Computed values

LAK on r2SCAN geometries gives an H atom (neighbours In at 1.77 Å (which has 5 O); nearest O at 2.44 and 2.62 Å) at an O vacancy holding one H (charge 0; as H on metal; the missing O was bonded to 1 In, 1 Ga and 2 Zn; nearest metals Ga at 1.8 Å, Zn at 2.1 Å, In at 2.4 Å, Zn at 2.5 Å and Ga at 3.5 Å) in a-InGaZnO<sub>4</sub> model prepared by cooling at 3 K/ps (remark: a learned potential made the glass; it may ionize in a larger cell; this form is never the stable one in HSE06) a s-channel spin population in the atom's projector augmented-wave sphere of 0.018 electrons.